| Compound | Space group | System | Theory | Remark | Calculated band gap [eV] |
|---|---|---|---|---|---|
| mercury lead selenide (HgPbSe) | P3m1, No. 156 | - | DFT-PBEsol | - | 0.00 |
| NaZnSeH | R-3m, No. 166 | - | hybrid DFT (HSE06) | - | 3.30 |
| BaSi6N8O | Imm2, No. 44 | -1.2% biaxial strain in the (001) plane | DFT-PBEsol | - | 4.25 |
| cadmium zinc telluride (CdZn4Te5) | I-4m2, No. 119 | - | DFT-PBEsol | - | 1.05 |
| SrTiF5 | C2/c | - | evGW0@r2SCAN | - | 5.95 |
| PdCd intermetallic | Pmma, No. 51 | on the lattice of PdAg | vdW-DF-C09 | - | 0.00 |
| Zr2Zn2GaSn intermetallic | P-6m2, No. 187 | - | HSEsol | - | 0.00 |
| cesium sodium arsenide (CsNa2As) | Fm-3m, No. 225 | - | DFT (r2SCAN) | - | 1.23 |
| InFeF6 | P-1 | -0.5% uniaxial strain along [11-20] | PBEsol0 | - | 5.84 |
| PtNi4 intermetallic | I4/m, No. 87 | -3% uniaxial strain along [110] | hybrid DFT (HSE06) | - | 0.00 |
| Ca2STe | R3m, No. 160 | - | hybrid DFT (HSE06) | - | 3.13 |
| cadmium mercury zinc telluride (Cd2HgZnTe4) | Pm, No. 6 | - | HISS | - | 1.53 |
| magnesium copper arsenide (MgCuAs) | P4/nmm, No. 129 | - | hybrid DFT (HSE06) | - | 0.21 |
| SnGeSi6 | Pm | - | r2SCAN+SOC | doubtful: the gap is so narrow that the bands may be crossed or inverted | 0.11 |
| sodium thallium oxide (NaTlO2) | R3m, No. 160 | - | hybrid DFT (HSE06) | - | 1.77 |
| HfH2SeS | C2/m, No. 12 | - | GW (G0W0 from PBEsol) | - | 1.73 |